Simulation summary

We ran PBEsol on FeTaNbS6 (iron tantalum niobium sulfide) in #1 (remark: doubtful: it includes the strain energy of another functional's geometry) and found that its FeTa2S6–FeNb2S6 mixing energy (Cm endmembers as reference) is -0.343 meV/atom.